MgHg5Se3Te3 in P3m1, trigonal, at the lattice parameters of MgCd5Se3Te3; DFT-PBEsol (remark: doubtful); elastic stiffness coefficient c13: 33.37 GPa; elastic stiffness coefficient c33: 74.19 GPa; elastic stiffness coefficient c44: 10.39 GPa